Calculated properties

gaseous IrOF, name: fluorooxoiridium; binary-encounter-Bethe (BEB) theory on G0W0 levels//ωB97X-D3(BJ) (remark: not checked against measurements); k_iz (Maxwellian, T_e = 2 eV): 1.6e-16 m³/s; k_iz (Maxwellian, T_e = 3 eV): 1.4e-15 m³/s; k_iz (Maxwellian, T_e = 5 eV): 9.4e-15 m³/s; k_iz (Maxwellian, T_e = 10 eV): 5.1e-14 m³/s
YAG (Al₅O₁₂Y₃), yttrium-site rhenium (Re_Y); r2SCAN; net atomic charge of Re from Bader analysis, defect charge state +4: 2.99 e; net atomic charge of Re from Bader analysis, defect charge state +3: 2.79 e; net atomic charge of Re from Bader analysis, defect charge state +2: 2.53 e; net atomic charge of Re from Bader analysis, defect charge state -1: 1.30 e; net atomic charge of Re from Bader analysis, defect charge state -2: 0.87 e
Be-doped Si (Fd-3m, 3.12 at.% substitutional Be, 1.5×10²¹ cm⁻³), periodic dopants in charge state q = 0, undoped lattice parameters from r2SCAN, w/o SOC; LAK on r²SCAN geometries (remark: not checked against measurements); dopant-induced energy shift of the lowest-lying state split from the valence-band edge: -0.784 eV; Bloch spectral weight of the lowest level of the split VBM: 9 %; doping shift ΔE_v of the second-lowest-energy component of the split VB edge: 0.349 eV; spectral weight (SW) of the second lowest of the levels split from the top of the valence band: 90 %
dissociation of adsorbed Al(N(CH₃)₂)(ethylcyclopentadienyl) into adsorbed Al(ethylcyclopentadienyl) and adsorbed N(CH₃)₂ on the Al/Ru-terminated (110) surface of RuAl; r²SCAN+rVV10//rev-vdW-DF2 (remark: the same calculation in rev-vdW-DF2 missed its lab check; an adsorbate's ring lies on the surface, and has nearly left its metal; the slab's lower magnetic state isn't used); E_a from the adsorbed reactant: 0.89 eV
reaction 2 Al(CH3CH(CH2)CH3)3(g) + 1/2 [Cu(iPr-amd)]2(g) → CuAl(s) + Al(CH3CH(CH2)CH3)2(iPr-amd)(g) + 4 CH3C(CH2)CH3(g) + 2 H2(g), iPr-amd: N,N'-diisopropylacetamidinate; r²SCAN+rVV10//rev-vdW-DF2 (remark: this method missed its lab check, putting depositions too far uphill); reaction energy (electronic): 0.39 eV; Δ_rG at 200 °C, p_i = 1 bar for every gas: -3.28 eV; Δ_rG at 300 °C, p_i = 1 bar for every gas: -3.93 eV; Δ_rG at 400 °C, p_i = 1 bar for every gas: -4.58 eV
the aqueous cleavage of the Si-Cl bond of Si(SiH3)3-Cl (a cluster model of silicon after a halogen's etch) by HF2⁻, 1 further explicit water, etchant at 1 mol/L, associative path; r²SCAN-D4/SMD//B3LYP-D4 (remark: this method missed its lab check; the change with temperature is unreliable; with so few waters the barrier may be far off); log10 of the reaction rate per bond in 1/s from the Eyring equation at 80 °C with 1 M etchant: 8.5
bond-breaking step that turns adsorbed CH₂CNH into adsorbed CH₂CN plus hydrogen adatom on Co/Si-terminated CoSi₂(110); r²SCAN+rVV10//rev-vdW-DF2 (remark: the same calculation in rev-vdW-DF2 missed its lab check); E_a from the adsorbed reactant: 1.34 eV; energy of the activated complex relative to the reactant in the gas phase: -1.34 eV
β-CSi, cobalt interstitial (Coᵢ), q = +1, 2 unpaired spins; HSE06 (remark: from a small supercell, whose images affect the defect strongly); distance from Co to each of its 4th through 6th closest Si neighbors: 2.36 angstrom; bond-stretching force constant k between Co and its 4th through 6th closest Si atoms: 3.7 eV/Å²
bare (101̄0) facet of hexagonal wurtzite ZnO, F atom (bonded to Mo, and to Zn of the surface; one of 3 alike) of intact adsorbed MoF6, surface concentration Γ = 0.75 nm⁻²; PBEsol ΔSCF on r²SCAN+rVV10 geometries (remark: its lab check passed, but had no case like this; at best metastable, as a reacted form is lower; a bond of the surface opens); F 1s core-level binding energy (CLBE, from the surface's pre-adsorption vacuum level, aligned to one measured peak): 689.68 eV
amorphous Al2O3 with 7.2 F per nm², ligand transfer F* + HBr → Br* + HF, which hands Br to a top Al atom (originally bonded to 2 O and 2 F), 1.11 nm² cell; r²SCAN+rVV10 (remark: one patch of a glass that a learned potential made; the surface is metastable, as it has a lower form); interatomic Br-Al distance in the activated complex (bond made by the reaction): 2.65 angstrom; interatomic H-F distance in the activated complex (bond made by the reaction): 1.22 angstrom; H-Br separation at the saddle point (bond broken in the reaction): 1.64 angstrom; F-Al separation at the saddle point (bond broken in the reaction): 1.78 angstrom; lower bound for the TS imaginary mode (magnitude): 283 cm⁻¹
amorphous mixed oxide of indium, gallium and zinc in the atomic proportions 1:2:1, In atom (bonded to 6 O; 2.66 Å from the defect) at interstitial H (charge -1; as a hydroxyl; nearest metals Zn at 2.3 Å, Ga at 2.6 Å, In at 2.7 Å, In at 2.7 Å and In at 2.8 Å); r2SCAN (remark: not checked against measurements; a learned potential made the glass; metals trap two of the electrons, and in HSE06 such forms are almost never as stable as charge +1; includes a lasting rearrangement of the glass; without the cell's charged background, about 0.2 eV higher per unit of positive charge; with the core hole its sign may differ); In 1s BE shift (initial state only) vs. mean In BE of the defect-free film: 0.00 eV; defect-induced initial-state shift in the In 1s binding energy of the same atom: 0.32 eV
gaseous Si(NMe2)2(OiPr), name: bis(dimethylamido)(isopropoxo)silicon; binary-encounter-Bethe (BEB) theory on G0W0 levels//ωB97X-D3(BJ) (remark: not checked against measurements); σ_ion (total, electron impact, 50 eV): 29.6 Å²; σ_ion (total, electron impact, 70 eV): 31.3 Å²; σ_ion (total, electron impact, 100 eV): 30.4 Å²; σ_ion (total, electron impact, 200 eV): 24.0 Å²; σ_ion (total, electron impact, 500 eV): 14.1 Å²; σ_ion (total, electron impact, 1000 eV): 8.50 Å²